Simulation summary

We ran r2SCAN+rVV10 on the (100) surface of CdZnI4 (space group I41cd) and found that its surface energy per unit area is 0.21 J m⁻².
We ran r2SCAN+rVV10 on hafnium tritelluride (HfTe3) (space group P21/m) and found that its net spin moment is 0.00 μ_B/atom.
When BiGa2O4 (space group I41/amd) is calculated with DFT (r2SCAN), the net spin moment is 0.00 μ_B/atom.
We ran DD-RSH-CAM with spin-orbit coupling on SrPb4Te5 (space group I4/m) and found that its calculated bandgap is 0.93 eV.
When WCoB (space group Pnma) is calculated with DFT (r2SCAN), the ρ_calc is 13.92 g/cm³, the energy relative to competing phases is -16 meV/atom, the atomization energy per atom is 6.67 eV per atom and the D(EF) is 0.20 per eV per atom. As measured, it has a density of 13.69 g/cm³.
When InAuSiTe4 (space group P222) is calculated with DFT (r2SCAN), the enthalpy of formation is -0.20 eV per atom.
When a Bi3In4(611) slab (space group I-43d) is calculated with r2SCAN+rVV10, the surface energy per unit area is 0.53 J m⁻².
When chalcopyrite GaInAs2 is calculated with hybrid DFT (HSE06), the calculated minimum vertical gap between the valence and conduction bands is 0.76 eV, the ρ_calc is 5.44 g/cm³ and the energy relative to competing phases is 9 meV/atom. When Ga0.5In0.5As (alloy, F-43m) is measured, the band gap is 0.72 eV (polycrystal, 300 K, direct, n = 5e16 to 2.5e18 cm-3, photoconductivity).
When BaThN4 (space group C2) is calculated with DFT (PBEsol), the modulus of elasticity in shear is 39 GPa and the elastic modulus is 105 GPa.
We ran r2SCAN+rVV10 on a Cu4CsS3(102) slab (space group P4/mmm) and found that its work function φ is 4.27 eV.
We ran r2SCAN+rVV10 on Au4Cs (space group P-6m2) and found that its net spin moment is 0.00 μ_B/atom.
We ran BEEF-vdW on Li2H (space group R-3m) (compare: mixture) and found that its formation energy calculated with the BEEF-vdW functional is -0.234 eV per atom, its standard deviation σ_BEEF of the formation energy E_f is 0.095 eV per atom, its spread of ΔE = E − E(competing-phase mixture) is 9 meV/atom and its fraction of ensemble samples in which its formation from the competing phases is energetically favourable is 0.00 %.